Simulation summary

We ran r²SCAN on NbNi15Al4 in P4/mmm and found that its Nb 4d PDOS per atom integrated over occupied states is 4.4, its occupied Nb 4d band center relative to the Fermi level is -3.62 eV, its Ni 3d PDOS per atom integrated over occupied states is 8.9, its occupied Ni 3d band center relative to the Fermi level is -2.09 eV, its Al 3p PDOS per atom integrated over occupied states is 2.4 and its occupied Al 3p band center relative to the Fermi level is -4.33 eV.
We ran r²SCAN on GaAuZr4C2 in P-6m2 and found that its Ga 4p PDOS per atom integrated over occupied states is 2.2, its occupied Ga 4p band center relative to the Fermi level is -1.82 eV, its C 2p PDOS per atom integrated over occupied states is 3.3 and its occupied C 2p band center relative to the Fermi level is -3.16 eV.
When Zn3Ga4Al2 in P3m1 is calculated with r²SCAN, the Zn 3d PDOS per atom integrated over occupied states is 10, the occupied Zn 3d band center relative to the Fermi level is -7.86 eV, the Ga 4s PDOS per atom integrated over occupied states is 1.3, the occupied Ga 4s band center relative to the Fermi level is -5.56 eV, the Ga 4p PDOS per atom integrated over occupied states is 2.1 and the occupied Ga 4p band center relative to the Fermi level is -4.50 eV.
When Al2Sr5Si2N8 in Pbcn is calculated with r²SCAN, the Al 3p PDOS per atom integrated over occupied states is 1.0, the occupied Al 3p band center relative to the valence band maximum is -3.06 eV, the Si 3p PDOS per atom integrated over occupied states is 1.1, the occupied Si 3p band center relative to the valence band maximum is -3.98 eV, the N 2p PDOS per atom integrated over occupied states is 4.6 and the occupied N 2p band center relative to the valence band maximum is -2.20 eV.
We ran r²SCAN on Zn3Pd2Ba3 in Cmcm and found that its Ba 5p PDOS per atom integrated over occupied states is 6.0, its occupied Ba 5p band center relative to the Fermi level is -14.15 eV, its Pd 4d PDOS per atom integrated over occupied states is 9.7, its occupied Pd 4d band center relative to the Fermi level is -2.96 eV, its Zn 3d PDOS per atom integrated over occupied states is 10 and its occupied Zn 3d band center relative to the Fermi level is -7.36 eV.
When Ni2MnV3P6O24 in P1 is calculated with r2SCAN+U, the P 3p PDOS per atom integrated over occupied states is 1.0, the occupied P 3p band center relative to the valence band maximum is -6.95 eV, the O 2p PDOS per atom integrated over occupied states is 5.0 and the occupied O 2p band center relative to the valence band maximum is -4.75 eV.
We ran r2SCAN+rVV10 on ZrSnSe3S in Pmn21 and found that its S 3p PDOS per atom integrated over occupied states is 4.6 and its occupied S 3p band center relative to the valence band maximum is -2.36 eV.
We ran r²SCAN on Bi3TlO4I2 in Amm2 and found that its Bi 6p PDOS per atom integrated over occupied states is 1.5, its occupied Bi 6p band center relative to the valence band maximum is -3.75 eV, its O 2p PDOS per atom integrated over occupied states is 5.0, its occupied O 2p band center relative to the valence band maximum is -3.03 eV, its I 5p PDOS per atom integrated over occupied states is 5.4 and its occupied I 5p band center relative to the valence band maximum is -1.40 eV.